Computed values

Q: What does r2SCAN give for an O atom (bonded to 2 In and 2 Ga; to 1 In, 2 Ga and 1 Zn without the defect; 3.91 Å from the defect) at interstitial H (charge +1; as a hydroxyl; nearest metals In at 2.3 Å, Zn at 2.4 Å, Zn at 2.4 Å, Ga at 2.7 Å and In at 2.8 Å) in amorphous InGaZnO4 (cooled at 3 K/ps) (remark: not checked against measurements; a learned potential made the glass; includes a lasting rearrangement of the glass; without the cell's charged background, about 0.2 eV higher per unit of positive charge; with the core hole its sign may differ)?
A: The initial-state O 1s core-level binding energy shift relative to the O average in the defect-free film is 0.07 eV and the initial-state O 1s core-level binding energy shift relative to the same atom in the defect-free structure is 0.10 eV.